Simulation summary

| Formula | Case | Method | Remark | Electric quadrupole coupling constant C_Q of the O-17 nucleus [MHz] |
|---|---|---|---|---|
| amorphous InGaZnO4 | O atom (bonded to 1 In, 2 Ga and 1 Zn; 2.91 Å from the defect) at interstitial H (charge -1; as H on metal; nearest metals In at 1.8 Å, Zn at 2.0 Å, In at 2.2 Å, In at 2.7 Å and Zn at 2.8 Å) | HSE06 on r2SCAN geometries | such values missed their lab check; a learned potential made the glass; usually not the lowest form at this charge | 3.98 |